{"formula": "bare Rh(111)", "case": "ordered monolayer of the alkyne C20H38 (R-C≡CH → RCC* + ½ H2, R = octadecyl), 4.6 molecules per nm², 2 per cell", "xc": "r2SCAN+rVV10 on rev-vdW-DF2 geometries", "remark": "this kind of calculation missed its lab check; such changes were mostly too negative", "coating-induced work function change [eV]": -1.39}
{"formula": "clean aluminum (111) surface", "case": "ordered monolayer of the amine C18H39N (R-NH2 → RNH2*, R = octadecyl), surface density 4.84 molecules per nm², 1 in each cell", "xc": "rev-vdW-DF2", "remark": "this kind of calculation missed its lab check; such changes were mostly too negative; a thicker slab binds a little more weakly; its size may be too small, as electrons can leak through the layer", "coating-induced work function change [eV]": -2.65}
{"formula": "uncoated rutile-phase TiO2(110)", "case": "ordered monolayer of the carboxylic acid C19H38O2 (R-COOH → RCOO* + H*, R = octadecyl, H* on a surface anion), surface density 2.61 molecules per nm², 1 in each cell", "xc": "BEEF-vdW on rev-vdW-DF2 geometries", "remark": "this kind of calculation missed its lab check; sensitive to the slab's thickness; such changes were mostly too negative", "ΔΦ (vacuum level shift, no band bending) [eV]": -1.34}
{"formula": "clean (10-10) facet of AlN", "case": "ordered monolayer of the sulfonic acid C10H5F17O3S (R-SO3H → RSO3* + H*, R = 1H,1H,2H,2H-perfluorodecyl, H* on a surface anion), surface density 2.59 molecules per nm², 2 in each cell", "xc": "r2SCAN+rVV10 on rev-vdW-DF2 geometries", "remark": "this kind of calculation missed its lab check; such changes were mostly too negative", "ΔΦ (vacuum level shift, no band bending) [eV]": 0.28}
{"formula": "bare Ni(111)", "case": "ordered monolayer of the phosphonic acid C12H27O3P (R-PO(OH)2 → RPO3H* + ½ H2, R = dodecyl), 4.81 molecules per nm², 1 per cell", "xc": "BEEF-vdW on rev-vdW-DF2 geometries", "remark": "this kind of calculation missed its lab check; such changes were mostly too negative", "coating-induced work function change [eV]": -1.11}
{"formula": "bare wurtzite ZnO(10-10)", "case": "ordered monolayer of the carboxylic acid C12H24O2 (R-COOH → RCOO* + H*, R = undecyl, H* on a surface anion), surface density 2.98 molecules per nm², 1 in each cell", "xc": "r2SCAN+rVV10 on rev-vdW-DF2 geometries", "remark": "this kind of calculation missed its lab check; such changes were mostly too negative", "ΔΦ (vacuum level shift, no band bending) [eV]": -0.65}
{"formula": "uncoated rutile-phase SnO2(110)", "case": "ordered monolayer of the carboxylic acid C8H8O2 (R-COOH → RCOO* + H*, R = benzyl, H* on a surface anion), surface density 2.33 molecules per nm², 1 in each cell", "xc": "BEEF-vdW on rev-vdW-DF2 geometries", "remark": "this kind of calculation missed its lab check; sensitive to the slab's thickness; such changes were mostly too negative", "ΔΦ (vacuum level shift, no band bending) [eV]": -2.14}